Calculated properties

We ran HSE06 on near-interfacial H_i defect in an a-La2O3/a-SiO2 stack (a-La2O3 side, 1.6 Å from interface 1, nearest neighbors 1 La and 1 O (q = +1), 3 La (q = -1)) (remark: one site in one model; shallow levels aren't counted; its depth differs with its charge) and found that its stable charge state at the a-La2O3 VBM is 1 e and its stable charge q with the Fermi energy at the amorphous La2O3 conduction-band edge is -1 e.
We ran TASK on an O vacancy near the interface of amorphous La2O3 on amorphous HfO2 (1.2 Å into the amorphous HfO2 from interface 2, at a site bonded to 3 Hf + 1 La) (remark: one site in one model; shallow levels aren't counted; a lower structure may be missing) and found that its stable charge state at the a-La2O3 VBM is 2 e and its stable charge q with the Fermi energy at the amorphous La2O3 conduction-band edge is 0.00 e.